Computed values

Crystal & Case & Theory & QTAIM (Bader) charge of the reacting C atom at the transition state [e] \\
\hline
SiO2(101) surface (α-cristobalite) bearing 4.9 OH/nm² as single silanols & reaction O-Sb(OEt)2* + H → O-Sb(OEt)(OCHMe)* + H2 (hydrogen abstraction by a radical; following O-H* + Sb(OEt)3 → O-Sb(OEt)2* + EtOH; the grafted Sb is bonded to one O of the surface), 1.63 nm² cell & r²SCAN+rVV10 & 0.51 \\